DFT results

formula	system	functional	remark	initial-state O 1s core-level shift (CLS) from the mean O binding energy in the defect-free film [eV]	initial-state O 1s core-level shift (CLS) from the same atom's binding energy in the pristine structure [eV]
amorphous InGaZnO4	O atom (bonded to 2 In, 1 Ga and 1 Zn; 3.32 Å from the defect) at an O vacancy holding one H (charge -1; as H on metal; the missing O was bonded to 1 In, 1 Ga and 1 Zn; nearest metals In at 1.5 Å, Ga at 1.6 Å, Ga at 2.6 Å, Ga at 3.5 Å and Ga at 3.6 Å)	DFT-r2SCAN	not checked against measurements; a learned potential made the glass; the structure isn't a minimum in HSE06; metals trap two of the electrons, and in HSE06 such forms are almost never as stable as charge +1; without the cell's charged background, about 0.2 eV higher per unit of positive charge; with the core hole its sign may differ	-0.04	-0.09